First-principles data

Zr$_{2}$HfS$_{2}$TeSe$_{3}$ (Cm) was studied in HSE06+D3(BJ) (remark: doubtful: it includes the strain energy of another functional's geometry), where its E$_{f}$ equals -1.54 eV per atom.
Within r²SCAN, a neutral Al vacancy defect (next to 6 Al, 2 Au and 6 Pd) in Al$_{6}$AuPd$_{5}$ (P2/m) (24-atom supercell) is found to have a density of electronic states g(E) within roughly 0.4 eV on either side of the Fermi level of 0.309 states/eV per atom.
Within HSE06, the (11$\bar{2}$0) facet of MnLiKCl$_{6}$ (P312) (film thickness 9.3 Å) (remark: doubtful: the cell's symmetry or starting geometry may have kept it from a lower structure) is found to have a highest spin magnetic moment among all atomic sites of 3.240 μB.
Within HSE06, Mg8Ta3NbO18 (P3) is found to have a D$_{calc}$ of 5.763 g cm⁻³, a mean NN distance of 1.961 angstrom, a lattice parameter a of 5.152 angstrom, a c-axis lattice parameter of 14.02 angstrom, a mean Ta–neighbor distance (6 nearest neighbors) of 2.004 angstrom and a mean Nb–neighbor distance (6 nearest neighbors) of 2.003 angstrom.
Se substituting for Bi in Na2AuBi (Cmcm) (1 in 8) was studied in r²SCAN, where its calculated largest E$_{g}$ near the Fermi energy equals 0.442 eV and its calculated gap between the highest occupied and lowest unoccupied levels equals 0.000 eV.
The (110) facet of antifluorite dimagnesium germanide (film thickness 13.5 Å) was studied in HSE06 (remark: doubtful: it includes the strain energy of another functional's geometry), where its surface energy σ equals 0.81 J/m2.
A neutral O interstitial in AgYMg$_{2}$ (Cmcm) (32-atom supercell) was studied in MVS, where its density of electronic states g(E) within roughly 0.4 eV on either side of the Fermi level equals 0.510 states/eV per atom.
Within HSE06, the (001) facet of BiCa$_{2}$F (P4/nmm) (film thickness 8.8 Å) is found to have a valence band maximum below the vacuum level of 3.39 eV.
Within GGA-PBEsol, the (110) facet of SnAu$_{3}$Ag (C2/c) (film thickness 9.1 Å) is found to have a density of electronic states g(E) within roughly 0.2 eV on either side of the Fermi level of 0.263 states/eV per atom.
The (100) facet of TiSi (titanium monosilicide) (Cmmm) (film thickness 16.2 Å) was studied in HSEsol (remark: doubtful: it includes the strain energy of another functional's geometry), where its surface energy σ equals 1.88 J/m2.
Within HSE06, a neutral Sb-on-In antisite (next to 4 Sb) in In3Ga2P2Sb3 (Cm) (30-atom cell, from the pure elements) (remark: doubtful: it includes the strain energy of another functional's geometry) is found to have a ΔE$_{f}$ of 1.57 eV.
A neutral N vacancy (site 3 of 5) in Hf3Nb4C2N5 (Cm) (42-atom cell) was studied in rev-vdW-DF2, where its density of electronic states g(E) within roughly 0.4 eV on either side of the Fermi level equals 0.339 states/eV per atom.
Within HSE06, the (100) surface of Mg4Rh3Cu (I4/mmm) (8.7 Å film) (remark: doubtful: it includes the strain energy of another functional's geometry) is found to have a surface energy σ of 1.49 J/m2.
A slab model of the (10$\bar{1}$1) surface of Mo$_{2}$O$_{3}$ (dimolybdenum trioxide) (thickness: approx. 10 Å) was studied in HSE06, where its density of electronic states g(E) within roughly 0.2 eV on either side of the Fermi level equals 0.232 states/eV per atom.
Within r²SCAN, a neutral Ti vacancy in Ti3Bi (Pm-3n) (32-atom cell) is found to have an average nearest-neighbor outward relaxation at the defect site of 0.015 angstrom and a largest atomic shift in the host crystal of 0.126 angstrom.
Within r²SCAN+D3(BJ), Al2AsSb (Cm) is found to have a density of electronic states g(E) within roughly 0.4 eV on either side of the Fermi level of 0.272 states/eV per atom.